Simulation summary

Compound; Space group; Method; Result
KNaMgSiS₄; I222, no. 23; HSE06+BSE; index of refraction at 589 nm (excitons included) 2.288
Ba₃O₂Se; P3̄m1, no. 164; MACE-MPA-0 (machine-learned potential); incompressibility 49 GPa